Nb$_3$CN$_2$ [Ima2]
functional: r²SCAN
average DOS within approximately ±0.4 eV of the Fermi level: 0.262 states/eV per atom

Ti$_2$S$_3$Se [C2/m]
functional: r2SCAN+D3(BJ)-ATM
average DOS within approximately ±0.4 eV of the Fermi level: 0.223 states/eV per atom

Zr2Pd [Fmmm]
functional: optB88-vdW
average DOS within approximately ±0.4 eV of the Fermi level: 0.736 states/eV per atom

Y$_6$InBiCO [F$\bar{4}$3m]
functional: GGA-PBEsol
average DOS within approximately ±0.4 eV of the Fermi level: 0.623 states/eV per atom
isotropic shear modulus μ (Hill approximation): 52.32 GPa
VRH Young's modulus: 130.2 GPa
highest zone-center phonon frequency of the computed cell: 468.2 1/cm
Y$_6$InBiO$_2$–Y$_6$InBiC$_2$ mixing energy (Fm$\bar{3}$m endmembers as reference): -22.42 meV per atom
ν$_{VRH}$: 0.244

Y$_2$ZnGa [Immm]
functional: HSE
average DOS within approximately ±0.4 eV of the Fermi level: 0.483 states/eV per atom

AuAg$_2$Zn [C2/m]
functional: HSE12s
average DOS within approximately ±0.4 eV of the Fermi level: 0.248 states/eV per atom

PdGaSn [F$\bar{4}$3m]
functional: HSE
average DOS within approximately ±0.4 eV of the Fermi level: 0.310 states/eV per atom
highest zone-center phonon frequency of the computed cell: 180.2 1/cm

MnGaSn [I4mm], +1.5% biaxial strain in (001), no Poisson relaxation
functional: DFT-LDA
average DOS within approximately ±0.4 eV of the Fermi level: 0.775 states/eV per atom
largest atomic spin magnetic moment: 3.090 Bohr magnetons

MoRuCoSi3 [Pmm2]
functional: DFT-LDA
average DOS within approximately ±0.4 eV of the Fermi level: 0.457 states/eV per atom

Y$_6$Pd$_2$LiZn$_3$ [I4mm]
functional: HSE
average DOS within approximately ±0.4 eV of the Fermi level: 0.571 states/eV per atom

Co8B3C [P422]
functional: HSE
remark: doubtful: it relaxed to a cell whose proportions differ from the given one's by over 8%
average DOS within approximately ±0.4 eV of the Fermi level: 0.203 states/eV per atom
spin polarization P close to the Fermi level: 3.20 %
largest atomic spin magnetic moment: 1.850 Bohr magnetons

Mg$_3$Pt$_6$CoNi$_2$ [C2/m]
functional: HSE
average DOS within approximately ±0.4 eV of the Fermi level: 0.258 states/eV per atom
spin polarization P close to the Fermi level: -16.49 %
largest atomic spin magnetic moment: 2.605 Bohr magnetons
MgPt$_2$Ni–MgPt$_2$Co mixing energy (Cmmm endmembers as reference): -5.478 meV per atom

TiCo$_2$Al$_2$ [I4/mmm]
functional: HSE
average DOS within approximately ±0.4 eV of the Fermi level: 0.425 states/eV per atom
spin polarization P close to the Fermi level: -4.17 %
largest atomic spin magnetic moment: 1.846 Bohr magnetons

BaRh2GeAs [Fmm2]
functional: r²SCAN
average DOS within approximately ±0.4 eV of the Fermi level: 0.469 states/eV per atom
highest zone-center phonon frequency of the computed cell: 262.9 1/cm

Ca$_2$Zn$_4$AlGa$_3$ [C222]
functional: r²SCAN
average DOS within approximately ±0.4 eV of the Fermi level: 0.326 states/eV per atom
isotropic shear modulus μ (Hill approximation): 35.72 GPa
VRH Young's modulus: 90.61 GPa
highest zone-center phonon frequency of the computed cell: 262.8 1/cm
CaZn$_2$Al$_2$–CaZn$_2$Ga$_2$ mixing energy (I4/mmm endmembers as reference): -1.084 meV per atom
ν$_{VRH}$: 0.268

V$_6$Mo$_3$ZnSn$_2$ [Immm]
functional: r²SCAN
remark: doubtful
average DOS within approximately ±0.4 eV of the Fermi level: 0.826 states/eV per atom
spin polarization P close to the Fermi level: 35.88 %
largest atomic spin magnetic moment: 1.705 Bohr magnetons

Ta$_2$NbSi [Ama2]
functional: TM
average DOS within approximately ±0.4 eV of the Fermi level: 0.962 states/eV per atom

VMo$_3$Cu$_4$Al$_4$ [I4mm], at 16 gigapascals
functional: DFT-LDA
average DOS within approximately ±0.4 eV of the Fermi level: 0.489 states/eV per atom

Fe$_2$O$_3$ [R$\bar{3}$c]
functional: BEEF-vdW
average DOS within approximately ±0.4 eV of the Fermi level: 0.756 states/eV per atom
spin polarization P close to the Fermi level: -82.85 %
largest atomic spin magnetic moment: 0.948 Bohr magnetons
experiment: ordered moment = 5 μB (α, corundum, for Fe)

ScHfZr$_3$ [Cm]
functional: GGA-PBEsol
average DOS within approximately ±0.4 eV of the Fermi level: 1.390 states/eV per atom
isotropic shear modulus μ (Hill approximation): 36.45 GPa
VRH Young's modulus: 96.27 GPa
highest zone-center phonon frequency of the computed cell: 200.7 1/cm
ScZr$_4$–ScHf$_4$ mixing energy (I4/m endmembers as reference): -0.142 meV per atom
ν$_{VRH}$: 0.321

Ti$_2$NbAl$_9$ [Fmmm]
functional: GGA-PBEsol
average DOS within approximately ±0.4 eV of the Fermi level: 0.360 states/eV per atom
isotropic shear modulus μ (Hill approximation): 99.70 GPa
VRH Young's modulus: 233.8 GPa
ν$_{VRH}$: 0.172
longitudinal wave speed c$_L$ in a polycrystal: 8.114 km s⁻¹
shear sound speed (polycrystalline): 5.104 km s⁻¹

MnFe [Pmmn]
functional: DFT-LDA
average DOS within approximately ±0.4 eV of the Fermi level: 1.178 states/eV per atom

Mg2CoPtSb2 [P-4m2]
functional: HISS
average DOS within approximately ±0.4 eV of the Fermi level: 0.408 states/eV per atom

ZrNiSi [Pnma]
functional: GGA-PBEsol
average DOS within approximately ±0.4 eV of the Fermi level: 0.484 states/eV per atom
isotropic shear modulus μ (Hill approximation): 106.1 GPa
VRH Young's modulus: 265.1 GPa
ν$_{VRH}$: 0.249
longitudinal wave speed c$_L$ in a polycrystal: 6.858 km s⁻¹
shear sound speed (polycrystalline): 3.967 km s⁻¹